Calculated properties

cubic In$_2$O$_3$, aluminum on the indium site, most stable configuration of each charge state | DFT-HSE06 (remark: the supercell may bias an open shell's anisotropy; not checked against measurements) | (dE_f/dε_∥)_min over orientations, (001) biaxial strain, tension positive, q = +1, E$_F$ = E$_{VBM}$ 95 meV/% | biaxial strain coefficient of the defect formation energy ((001) plane, tensile positive), highest value over all orientations, charge state +1, Fermi energy at the valence-band edge 137 meV/% | dE_f/dε for uniaxial stress ∥ [110] (ε > 0 in tension, q = +1, E$_F$ = E$_{VBM}$, min. over orientations) 20 meV/% | max ∂E$_{form}$/∂ε for [110] uniaxial stress, tension positive, maximum taken over orientations, charge state q = +1, ε$_F$ = VBM 72 meV/%
α-quartz SiO$_2$ (space group No. 154), carbon on the oxygen site, most stable configuration of each charge state | DFT-r2SCAN (remark: the supercell may bias an open shell's anisotropy; not checked against measurements) | slope of the defect formation energy versus biaxial strain in the (001) plane (tensile positive) for charge state 0 -46 meV/% | dE_f/dε for uniaxial stress ∥ [100] (ε > 0 in tension, q = 0, min. over orientations) -48 meV/% | strain sensitivity of the defect formation energy under [100] uniaxial tensile stress, signed maximum over orientations (q = 0) -5 meV/%
α-Al$_2$O$_3$ (space group No. 167), niobium on the aluminum site, most stable configuration of each charge state | DFT-r2SCAN (remark: the supercell may bias an open shell's anisotropy; not checked against measurements) | slope of the defect formation energy versus biaxial strain in the (001) plane (tensile positive) for charge state 0 -295 meV/% | formation energy change per unit tensile strain under [100] uniaxial stress, defect charge 0 -104 meV/%
β-Ga$_2$O$_3$ (space group No. 12), rhenium on the gallium site, most stable configuration of each charge state | DD-r2SCAN (remark: the supercell may bias an open shell's anisotropy; not checked against measurements) | linear strain dependence of the formation energy under in-plane biaxial tension on (001), defect charge +3, Fermi level pinned at the valence band edge -52 meV/% | dE_f/dε (uniaxial stress ∥ [100], tensile ε > 0, q = +3, E$_F$ = E$_{VBM}$) 37 meV/%
monoclinic HfO2 (space group P21/c), Ag on Hf's site, in its lowest form at each charge | DFT-r2SCAN (remark: the supercell may bias an open shell's anisotropy; not checked against measurements) | linear strain dependence of the formation energy under in-plane biaxial tension on (001), defect charge -2, Fermi level pinned at the valence band edge -221 meV/% | dE_f/dε (uniaxial stress ∥ [100], tensile ε > 0, q = -2, E$_F$ = E$_{VBM}$) -97 meV/%
monoclinic ZnGaInO$_4$ (space group No. 10), complex formed by silicon on the gallium site and lithium on the zinc site, cation-ordered structure, lowest-energy configuration for each charge state | HSEsol (remark: the supercell may bias an open shell's anisotropy; not checked against measurements) | linear strain dependence of the formation energy under in-plane biaxial tension on (001), defect charge +1, Fermi level pinned at the valence band edge 200 meV/% | dE_f/dε (uniaxial stress ∥ [100], tensile ε > 0, q = +1, E$_F$ = E$_{VBM}$) 25 meV/%
monoclinic ZrO$_2$, niobium on the zirconium site, most stable configuration of each charge state | DFT-r2SCAN (remark: the supercell may bias an open shell's anisotropy; not checked against measurements) | linear strain dependence of the formation energy under in-plane biaxial tension on (001), defect charge -1, Fermi level pinned at the valence band edge -37 meV/% | dE_f/dε (uniaxial stress ∥ [100], tensile ε > 0, q = -1, E$_F$ = E$_{VBM}$) -53 meV/%
rock-salt MgO, chromium on the magnesium site, most stable configuration of each charge state | DD-r2SCAN (remark: the supercell may bias an open shell's anisotropy; not checked against measurements) | linear strain dependence of the formation energy under in-plane biaxial tension on (001), defect charge +1, Fermi level pinned at the valence band edge 11 meV/% | dE_f/dε (uniaxial stress ∥ [110], tensile ε > 0, q = +1, E$_F$ = E$_{VBM}$) 5 meV/%
beta-Si3N4 (space group P63/m), Ir on Si's site, in its lowest form at each charge | DFT-HSE06 (remark: the spin is unsure; the supercell may bias an open shell's anisotropy; not checked against measurements) | linear strain dependence of the formation energy under in-plane biaxial tension on (001), defect charge -1, Fermi level pinned at the valence band edge -151 meV/% | dE_f/dε for uniaxial stress ∥ [100] (ε > 0 in tension, q = -1, E$_F$ = E$_{VBM}$, min. over orientations) -193 meV/% | max ∂E$_{form}$/∂ε for [100] uniaxial stress, tension positive, maximum taken over orientations, charge state q = -1, ε$_F$ = VBM 45 meV/%
rutile GeO$_2$, complex formed by hydrogen in an interstitial position and a germanium vacancy, most stable configuration of each charge state | DD-r2SCAN (remark: the supercell may bias an open shell's anisotropy; not checked against measurements) | linear strain dependence of the formation energy under in-plane biaxial tension on (001), defect charge -2, Fermi level pinned at the valence band edge -218 meV/% | dE_f/dε for uniaxial stress ∥ [100] (ε > 0 in tension, q = -2, E$_F$ = E$_{VBM}$, min. over orientations) -65 meV/% | max ∂E$_{form}$/∂ε for [100] uniaxial stress, tension positive, maximum taken over orientations, charge state q = -2, ε$_F$ = VBM -49 meV/%
cubic Sc$_2$O$_3$, nitrogen on the oxygen site, most stable configuration of each charge state | DD-r2SCAN (remark: the supercell may bias an open shell's anisotropy; not checked against measurements) | minimum dE_f/dε over defect orientations for biaxial tensile strain in the (001) plane, charge state 0 -47 meV/% | biaxial strain coefficient of the defect formation energy ((001) plane, tensile positive), highest value over all orientations, charge state 0 -7 meV/% | dE_f/dε for uniaxial stress ∥ [110] (ε > 0 in tension, q = 0, min. over orientations) -30 meV/% | strain sensitivity of the defect formation energy under [110] uniaxial tensile stress, signed maximum over orientations (q = 0) 0 meV/%
monoclinic ordered Hf$_{0.5}$Zr$_{0.5}$O$_2$ (space group No. 7), complex formed by an oxygen vacancy and silicon on the hafnium site, chemically ordered alloy, most stable configuration at every charge state | DFT-HSE06 (remark: the supercell may bias an open shell's anisotropy; not checked against measurements) | linear strain dependence of the formation energy under in-plane biaxial tension on (001), defect charge -1, Fermi level pinned at the valence band edge -49 meV/% | dE_f/dε (uniaxial stress ∥ [100], tensile ε > 0, q = -1, E$_F$ = E$_{VBM}$) 21 meV/%
hexagonal La$_2$O$_3$ (space group No. 164), scandium on the lanthanum site, most stable configuration of each charge state | DD-r2SCAN (remark: the supercell may bias an open shell's anisotropy; not checked against measurements) | linear strain dependence of the formation energy under in-plane biaxial tension on (001), defect charge +1, Fermi level pinned at the valence band edge 95 meV/% | dE_f/dε for uniaxial stress ∥ [100] (ε > 0 in tension, q = +1, E$_F$ = E$_{VBM}$, min. over orientations) 13 meV/% | max ∂E$_{form}$/∂ε for [100] uniaxial stress, tension positive, maximum taken over orientations, charge state q = +1, ε$_F$ = VBM 21 meV/%